Calculated properties

We ran a collision-limit estimate on ωB97M-V//PBE0-D3(BJ) on the gas-phase reaction Ta(CH2SiMe3)Cl4 → TaCl4 + CH2SiMe3 (remark: not checked against measurements) and found that its log10 of the upper-bound first-order rate constant (s⁻¹) in the high-pressure limit at 200 °C is -5.7, its log10 of the upper-bound first-order rate constant (s⁻¹) in the high-pressure limit at 300 °C is -1.0 and its log10 of the upper-bound first-order rate constant (s⁻¹) in the high-pressure limit at 400 °C is 2.2.

We ran r²SCAN-D4//ωB97X-D3(BJ) on gaseous CHBrI (name: bromoiodomethyl radical) and found that its adiabatic ionisation potential (AIP) is 7.95 eV.

We ran r²SCAN+rVV10 on r²SCAN geometries on an extra Mg atom in amorphous Si3N4 (mean over cells' lowest sites) (remark: not checked against measurements; a learned potential made the glass; the guest binds to a flaw of the glass in some cells; a charge between them is left out, as it didn't stay on the guest) and found that its (2+/0) defect level above the top of the valence band is 1.30 eV.

When the vacancy-mediated Si self-diffusion jump in CaSi2 in R-3m, rhombohedral (2.38 Å jump with fractional vector -0.33, 0.33, 0.03, from the 6c Si site whose nearest neighbor is Si at 2.38 Å to an equivalent one) is calculated with DFT (PBEsol) (remark: not checked against measurements), the forward hop barrier is 0.08 eV.

We ran r²SCAN+rVV10//rev-vdW-DF2 on the reaction MoBr4* + SiCl3* → MoBr3* + SiBrCl3* on Mo/Si-terminated tetragonal MoSi2(110) (remark: this method puts whole depositions too far uphill) and found that its reaction energy at infinite separation of the adsorbed species is 1.01 eV.

When the reaction Hf(NEtMe)4 → HfC12H32N4(H)* (in which the surface's O-H bond parts, with what it took from the surface in brackets; Hf(NEtMe)4 = tetrakis(ethylmethylamido)hafnium) at a full inhibitor layer of aniline (bound by aniline + OH* → C6H6N* + H2O; 4.2 per nm²) on a-HfO2 (6.7 OH/nm²) (1.19 nm² cell) is calculated with ωB97M-V//r²SCAN+rVV10 (remark: not checked against measurements; a surface atom is drawn up, over an unknown barrier; an unconfirmed saddle; one patch of a glass that a learned potential made), the TS energy relative to separated reactants is 1.22 eV and the TS energy on the inhibited surface relative to that on the uninhibited surface, each at its best site is 2.87 eV.

When gallium replacing one host atom in the outermost plane of the molybdenum (100) surface is calculated with r²SCAN+rVV10 on rescaled rev-vdW-DF2 geometries (remark: the same calculation in rev-vdW-DF2 missed its lab check on pure metals), the E_subst for Ga replacing Mo, with μ(Ga) = E(GaH3, gas) − (3/2)E(H2, gas) and μ(Mo) = E(solid Mo) per atom is -3.23 eV.

When the reaction [C4H10O3P]H* + MoCl5 → [C4H10O3P]MoCl4* + HCl at a full inhibitor layer of butylphosphonic acid (bound by BuPO3H2 + OH* → PC4H10O3* + H2O; 4.5 per nm²), less one molecule per cell, on hydroxylated (-111) surface of monoclinic ZrO2, with 4.5 bridging OH groups per nm² (1.33 nm² cell, gas at 10 Pa) is calculated with transition-state theory on optB88-vdW//r²SCAN+rVV10 (remark: not checked against measurements; an unconfirmed saddle; the reference layer relaxed to a lower form; with estimated vibrations), the Arrhenius activation energy of the surface reaction starting from the adsorbed state at 400 °C is 0.78 eV, the log k (base 10, k in s⁻¹) for the surface reaction from the adsorbed state at 400 °C is 6.2 and the log10 of the reactive sticking probability at 400 °C is -4.6.

When an As dangling bond (backed by one Al, one Ga and one In) with added Cl near the interface of Al2O3 on As-terminated In0.5Ga0.5As(001) (0.8 Å into the In0.5Ga0.5As from interface 2, the lower As-terminated (001) face of In0.5Ga0.5As against Al2O3) is calculated with TASK (remark: one site in one model; shallow levels aren't counted; a lower structure may be missing; the passivant doesn't stay bonded at the defect; includes a wider rearrangement of the stack; the defect moves or rebonds away from this site), the lowest-energy charge state over the entire In0.5Ga0.5As bandgap is -2 e.

When the reaction Ru(tmm)(CO)3(g) + 11/3 O3(g) → Ru(s) + 4 CO2(g) + 3 CO(g) + 3 H2O(g) (tmm: trimethylenemethane) is calculated with CCSD(T) with measured sublimation enthalpies, the enthalpy of reaction at 298 K is -28.83 eV.

We ran hybrid DFT (HSE06) on a vacancy on the oxygen sublattice neighboring a hydrogen interstitial (V_O–H_i) in hafnon (HfO4Si) (charge 0, spin 1/2, about Cs symmetry, nucleus: Si with 4 O at 1.62 to 1.63 Å, 3.6 Å from the atom with the most spin) (remark: this charge is never the stable one) and found that its spin-up minus spin-down electron count in the atom's Voronoi cell is 0.010 electrons, its site-projected net spin of s character (PAW sphere) is 0.005 electrons, its PAW-sphere p spin population of the atom is 0.002 electrons and its N_d↑ − N_d↓ in the atom's PAW sphere is 0.002 electrons.

We ran PBE0-D3(BJ)//ωB97X-D3(BJ) on the gas-phase dissociative ionization e⁻ + SiH3(hmds) → SiH3 + hmds⁺ (rearranged) + 2 e⁻ (hmds: bis(trimethylsilyl)amido) (remark: not checked against measurements) and found that its 0 K thermochemical threshold energy is 10.01 eV.

We ran PBE0-D3(BJ) on r²SCAN+rVV10 geometries on the reaction Si-O + H2O → Si-OH + H-O of one molecule with one Si-O bond in SiOₓ glass (x = 1.75, simulated as Si40O70) (at one 1.63 Å bond picked as typical, with the attacked Si bonded to 4 O, and the leaving O to 2 Si at an angle of 139° to the bond) (remark: not checked against measurements; the glass is a bond-switching model) and found that its initial-state energy (molecule next to the bond) referenced to the free gas and the bare glass is -0.52 eV.

We ran ωB97M-V//ωB97X-D3(BJ) on the gas-phase dissociative ionization e⁻ + Ru(C4H6)(CO) → Ru(CO) + 1,3-C4H6⁺ + 2 e⁻ (ligand: butadiene) (remark: not checked against measurements; unsure, as CCSD(T) disagrees) and found that its 0 K thermochemical threshold energy is 11.23 eV.

We ran DFT (PBEsol) on the step along [001] on the (110) surface of Ag in Fm-3m (unreconstructed, one layer high, from the vicinal (650) surface with terraces 15.8 Å wide) and found that its relaxation-induced lowering of the step energy E_step per repeat unit along the edge is 25 meV, its excess broken bonds over the flat terrace per repeat unit of the step edge (bond length ≤ 3.44 Å) is 1, its repeat distance along the step is 4.06 Å and its height difference between adjacent terraces is 1.43 Å.

When one HF molecule in hydrogenated a-Si containing 10 atomic percent hydrogen (represented by H12Si108) is calculated with r²SCAN on r²SCAN+rVV10 geometries (remark: not checked against measurements; a learned potential made the glass; for the intact gas, which may also react with the glass; in some cells a lower path may be missing, or another electronic state may be lower, or one of the path's saddles is unconfirmed, so the barrier may be too low), the median permeation activation energy E_P (5 cells, maximum along the most favorable pathway through the glass, measured from the free gas) is 2.49 eV and the median migration energy E_m of 5 model cells (deepest site to the peak of the lowest-barrier path across the glass) is 2.71 eV.